Task: estimate the r2SCAN result for Al1 Mg3 Y3 Zn2 (P-62m, No. 189).
Answer: shear modulus μ 29.3 GPa, E 75.3 GPa, Poisson's ratio (μ) 0.28, density ρ 3.98 g cm⁻³, bulk modulus of elasticity 57.7 GPa and universal anisotropy index A^U 2.4

Task: estimate the r2SCAN result for Mg14NiZn (Amm2).
Answer: average QTAIM charge of Ni -3.78 e and average QTAIM charge of Zn -2.75 e

Task: estimate the r2SCAN+rVV10 result for Cl2 I1 Pr1 (P2₁/m, No. 11) (remark: 4f levels left out).
Answer: ΔE_hull 0.0 meV per atom, density ρ 4.87 g cm⁻³ and formation energy with SOC -2.393 eV per atom

Task: estimate the r2SCAN result for Cd2 F5 Tl1 (Cmcm, No. 63).
Answer: E_f -2.30 eV per atom

Task: estimate the r2SCAN + SOC result for In2TeS5 (P1).
Answer: valence-band spin-splitting energy 30 meV, conduction-electron spin splitting 89 meV and conduction band spin splitting parameter αc 0.72 eV Å

Q: What does r2SCAN + SOC give for K2 Na1 O4 Tc1 (I-4, No. 82)?
A: The r2SCAN+SOC band gap is 0.75 eV.

Task: estimate the r2SCAN result for BaZn(SeO4)2 (R-3).
Answer: average QTAIM atomic volume of Ba 24.2 Å3, average QTAIM atomic volume of Zn 8.7 Å3, average QTAIM atomic volume of Se 8.1 Å3 and average QTAIM atomic volume of O 14.5 Å3

Q: What does r2SCAN + SOC give for Fe4 Sc1 Ta1 (F-43m, No. 216)?
A: The orbital moment μL of Sc for spins parallel to the a axis is -0.009 Bohr magnetons, the orbital moment μL of Ta for spins parallel to the a axis is -0.035 Bohr magnetons and the orbital moment μL of Fe for spins parallel to the a axis is 0.047 Bohr magnetons.

Q: What does r2SCAN give for Mg2Au4InSn (R-3m) (remark: elastically unstable)?
A: The density ρ is 11.7 g cm⁻³.

Q: What does r2SCAN give for ScPd2Ga (P63/mmc)?
A: The average QTAIM atomic volume of Sc is 11.1 Å3, the average QTAIM atomic volume of Pd is 20.7 Å3 and the average QTAIM atomic volume of Ga is 15.4 Å3.

Task: estimate the r2SCAN+rVV10 result for Cl6 Cs1 Sc1 Sn1 (P312, No. 149).
Answer: cell volume per atom 34.9 Å^3/atom

Q: What does r2SCAN give for Ga4 Ni3 Y1 (P4/mmm, No. 123)?
A: The principal component of the electric field gradient at the yttrium site is 8.43 ×10²¹ V/m², the asymmetry parameter η of the Y EFG tensor is 0.00, the principal component of the electric field gradient at the gallium site is -1.69 ×10²¹ V/m², the asymmetry parameter η of the Ga EFG tensor is 0.93, the Ga quadrupolar coupling magnitude is 6.98 MHz and the highest nuclear quadrupole resonance frequency of gallium is 3.96 MHz.

Q: What does r2SCAN give for Al8 Au1 Rh2 (C2/m, No. 12)?
A: The optical absorption per unit volume of a small spherical particle in water between 400 and 700 nm is 11 μm²/μm³ and the optical absorption per unit volume of a small spherical particle in water between 700 and 1350 nm is 5.1 μm²/μm³.

Q: What does r2SCAN give for Cu2 Sr1 Zn3 (P6/mmm, No. 191) (remark: metallic, and in good metals electrons carry most of the heat)?
A: The bulk/shear modulus ratio is 2.49, the vl is 4.18 km s⁻¹, the transverse acoustic velocity is 2.14 km s⁻¹, the average sound velocity is 2.39 km s⁻¹, the θ_Debye is 276 K and the κph,min is 0.71 W/(m K).

Q: What does r2SCAN give for Al4 Cu7 Mn1 (P-1, No. 2)?
A: The E_f is -0.18 eV per atom.

Q: What does r2SCAN give for NaLiAlF5 (C2/c)?
A: The effective mass mn* for electrons 6° away from [10−1] is 0.61 mₑ and the electron mass transverse to that direction is 0.62 mₑ.